O-form P2O5, F-for-O substitution, site 16b at 0.08 0.31 0.02, in the growth that favours it most by r²SCAN with HSE06 band edges -> formation energy (charge +1, Fermi level at VBM) -2.95 eV, formation energy (charge 0, Fermi level at VBM) 1.81 eV, formation energy (charge -1, Fermi level at VBM) 6.03 eV
monoclinic AsSF in P21/m, Cl-for-S substitution, in the growth that favours it most by r²SCAN+rVV10 with HSE06 band edges -> formation energy (charge +1, Fermi level at VBM) -0.02 eV, formation energy (charge 0, Fermi level at VBM) 1.24 eV, formation energy (charge -1, Fermi level at VBM) 3.39 eV
LaTmO3 in Pnma, interstitial O, in the growth that favours it most by r²SCAN with HSE06 band edges (remark: further charges may be stable) -> formation energy (charge +2, Fermi level at VBM) 1.06 eV, formation energy (charge +1, Fermi level at VBM) 1.18 eV, formation energy (charge 0, Fermi level at VBM) 1.93 eV, formation energy (charge -2, Fermi level at VBM) 6.26 eV
PrInO3 in Pnma, interstitial H, in the growth that favours it most by r²SCAN with HSE06 band edges -> formation energy (charge +1, Fermi level at VBM) -1.56 eV, formation energy (charge -1, Fermi level at VBM) 6.14 eV